## Heusler Ni2TiAl, with r2SCAN cell and atomic positions
RPA results
remark: from hcp Ti
ΔHf: -0.59 eV per atom

## ZrGeTe4 (Cmc21, #36)
HSE06, corrected for spin-orbit coupling results
ΔHf: -0.62 eV per atom

## LiOH (P4/nmm)
r²SCAN results
ΔHf: -1.63 eV per atom
experiment: formation enthalpy = -487.23 kJ/mol (298 K)

## ThOTe (P4/nmm, #129)
r2SCAN+D4 results
ΔHf: -2.93 eV per atom

## cuprostibite (Cu2Sb)
MACE-MPA-0 (a learned potential that was trained on PBE), at its own relaxed structure and not DFT's results
ΔHf: 0.02 eV per atom
experiment: formation enthalpy = -2.74 kcal/mol (298 K)

## CsTa3O6(SeO3)2 (P-3m1, #164)
HSE06+D3 results
ΔHf: -2.19 eV per atom

## ferroelectric LiTaO3 (R3c, #161)
GGA-PBEsol results
ΔHf: -2.76 eV per atom
experiment: formation enthalpy = -1419.2 kJ/mol (hexagonal, 298 K)

## FeSO4 (Pnma)
vdW-DF2 results
ΔHf: -1.28 eV per atom
experiment: FeSO4 (phase not stated): formation enthalpy = -928.4 kJ/mol (298 K)